Simulation summary

Formula	Space group	Case	Functional	Result
shandite-type Rh3Pb2S2	-	biaxially strained by -1.6% in the (0001) plane	PET-OMAD-S (machine-learned potential)	elastic strain energy 6.181 meV atom⁻¹; average in-plane stress (σxx + σyy)/2 (tensile > 0) -3.460 GPa
MnCo5Al4	P4/mmm, #123	at 5 gigapascals	r2SCAN meta-GGA	calculated VBM–CBM gap 0.0 eV
MnCo2Ge	Fm-3m	-2% biaxial strain in the (111) plane	SevenNet-0 (machine-learned potential)	elastic strain energy 6.557 meV atom⁻¹; average in-plane stress (σxx + σyy)/2 (tensile > 0) -4.844 GPa
TiHfTaSe6	P3m1	-	rVV10	bulk modulus B 39 GPa
BeZnSeTe	Pmm2, #25	biaxially strained by -2% in the (010) plane	MACE-MPA-0 (machine-learned potential)	atomic volume 23 Å³/atom
CsCl-type ruthenium monosilicide	-	-	DFT-LDA	DOS within ~0.2 eV of EF 0.128 states/eV per atom
WIrNi2Ge2	P4mm, #99	-	HSE06 hybrid DFT	DOS within ~0.2 eV of EF 0.478 states/eV per atom
Cd2HgO3	Imm2, #44	-	GAM	bulk modulus B 80 GPa
MnNi2As	P4/mmm	-	vdW-DF	magnetic moment 0.0 μB per atom
Ge3SbO4F3	P1, #1	at the lattice parameters of Ge3PO4F3	r2SCAN meta-GGA	calculated VBM–CBM gap 2.5 eV
TlPbBr3	Pnma, #62	-	PET-OMAD-S (machine-learned potential)	atomic volume 32 Å³/atom
ScPtCoCu	Pmmm	-	rMS-RPBEl	DOS within ~0.2 eV of EF 0.491 states/eV per atom; Fermi-surface average of vF 3.851 10⁵ m/s; DOS spin polarization near EF -57.40 %; max. atomic spin moment ms 1.352 μ_B